When NaMnAsO₄ in Imma, No. 74 (element: Na) is calculated with r²SCAN+U, the calculated energy gap E_g of the framework with all Na atoms removed is 1.88 eV.